First-principles data

| formula | space group | system | functional | remark | result | lab value |
|---|---|---|---|---|---|---|
| YB6 | Pm-3m | (110) surface, 5.8 Å film | r2SCAN+SOC | doubtful: it includes the strain energy of another functional's geometry | surface formation energy 2.88 J/m2 | - |
| Ru5TiSi4 | P4/mmm, #123 | (110) facet, 4.2 Å thick film | r2SCAN meta-GGA | - | WF 4.62 eV | - |
| ordered W0.8Mo0.2Si2 | C2/m, #12 | (001) facet, 14.8 Å thick film | DFT (PBEsol) | - | surface formation energy 2.44 J/m2 | - |
| Ni2V5Ta | P-4m2, #115 | - | DFT (PBEsol) | - | mean density of states in a window of roughly ±0.4 eV centred on E_F 1.304 states/eV per atom; Γ-point frequency of the computational cell's topmost phonon branch 356.9 cm^-1; mixing enthalpy with respect to Pm-3n Ta3Ni and Pm-3n V3Ni 25.86 meV per atom | - |
| FeCrVSi | F-43m, #216 | neutral Si_{Cr} center, cell size N_atoms = 32 | MS-B86bl | - | mean density of states in a window of roughly ±0.4 eV centred on E_F 0.602 states/eV per atom; degree of spin polarisation around E_F -52.65 %; largest atomic spin magnetic moment 0.642 μ_B | - |
| Y4In5Se3 | C2/m | - | r2SCAN meta-GGA | - | density ρ 6.395 g/cm^3; mean nearest-neighbour (NN) spacing 2.930 angstrom; a-axis lattice constant 14.31 angstrom; length of lattice vector b 4.892 angstrom; c-axis lattice parameter 9.712 angstrom; cell angle beta (conventional cell) 117.0 degrees | - |
| Fe3Cr3GeAs2 | P-62m, #189 | (10-10) facet, 5.1 Å thick film | r2SCAN meta-GGA | doubtful | surface formation energy 1.33 J/m2 | - |
| BiSbSSeTe | C2/m, #12 | - | HSE06+D3(BJ) | doubtful: it includes the strain energy of another functional's geometry | mixing enthalpy with respect to C2/m Sb2SSeTe and C2/m Bi2SSeTe -8.656 meV per atom | - |
| WMo3SeS7 | Cm, #8 | - | r2SCAN+D3(BJ) | - | average distance between S and its 3 nearest neighbours 2.403 angstrom; average distance between Se and its 3 nearest neighbours 2.516 angstrom | - |
| InAlBP3 | P3m1 | - | PET-OMAD-S (machine-learned potential) | - | E_form -0.08 eV atom⁻¹ | - |
| CsCl-type potassium fluoride | - | - | LDA (VWN) | - | calculated largest E_g near the Fermi energy 6.129 eV; calculated highest occupied to lowest unoccupied eigenvalue gap 6.129 eV | KF (phase not stated): band gap = 10.8 eV (single crystal, direct) |
| Co2MgP2 | I4/mmm, #139 | Fe_{Co} center, 1-in-10 replacement | r2SCAN meta-GGA | - | substitution energy 0.27 eV | - |
| K2RuCl4Br2 | I4/mmm | (100) surface, 10.4 Å film | DFT (PBEsol) | - | net magnetic moment μ 0.22 μB/atom | - |
| SnK2SeTe | P-1, #2 | P_{Se} center, 1-in-6 replacement | DFT (PBEsol) | doubtful | total magnetization of the cell 0.288 μ_B; largest atomic spin magnetic moment 0.022 μ_B | - |
| SrBaSi3 | Amm2, #38 | - | PET-OMat-S (machine-learned potential) | doubtful: the cell and its end members may not have kept one structure | mixing enthalpy with respect to Cmcm Sr2Si3 and Cmcm Ba2Si3 8.145 meV per atom | - |
| CuHf2Ge | - | film, in (010) orientation,, with a thickness of about 8 Å, orientation given in the ordered crystal's own axes | HSE06 hybrid DFT | - | calculated electronic band gap 0.00 eV | - |
| CuPd7Ag10 | Cm | middle pair | PET-MAD-S 1.6 (machine-learned potential) | - | pair binding energy (negative = bound) 0.050 eV | - |
| Zn2AlGa3Se4S4 | P222 | - | SevenNet-l3i5 (machine-learned potential) | - | Voigt–Reuss–Hill shear modulus 24.53 GPa; isotropic Young's modulus in the Voigt–Reuss–Hill (VRH) scheme 62.44 GPa; Γ-point frequency of the computational cell's topmost phonon branch 410.2 cm^-1; mixing enthalpy with respect to P-42m ZnGa2Se2S2 and P-42m ZnAl2Se2S2 -9.397 meV per atom; Hill-averaged Poisson ratio 0.273; longitudinal acoustic velocity (polycrystalline average) 4.335 km/s | - |
| Cu2AgAu2Pd2 | C2/m, #12 | (001) facet, 5.9 Å thick film | HSEsol | - | calculated electronic band gap 0.00 eV | - |
| Co2PtSi2 | - | (100) film, about 13 Å thick (on the ordered crystal's own axes), with Ru for the outermost Co | DFT (PBEsol) | - | WF 4.67 eV | - |
| AlCoMn2 | P4mm, #99 | - | DFT (PBEsol) | doubtful | mean density of states in a window of roughly ±0.2 eV centred on E_F 0.349 states/eV per atom; Fermi velocity averaged over the Fermi surface 1.968 10⁵ m/s; degree of spin polarisation around E_F 77.69 %; Voigt–Reuss–Hill shear modulus 124.3 GPa; isotropic Young's modulus in the Voigt–Reuss–Hill (VRH) scheme 306.8 GPa; elastic constant C11 313.3 GPa | - |
| RbAlSe2 | C2/c | - | HSE06 hybrid DFT | - | E_form -1.31 eV atom⁻¹ | - |
| FeCaSrBaO6 | F-43m, #216 | neutral Ba_{i} center, supercell size: 30 atoms, reference: pure elements | DFT (PBEsol) | - | formation energy E_f -0.29 eV | - |
| AgCu2Al | Pm | Au substituting for Ag (next to 2 Ag, 5 Al and 5 Cu), 12.5% Au | r2SCAN meta-GGA | - | a-axis lattice constant 4.502 angstrom; length of lattice vector b 2.816 angstrom; c-axis lattice parameter 8.946 angstrom; average bond length at the dopant site (12 nearest neighbors) 2.727 angstrom; change in average atomic volume 0.021 % | - |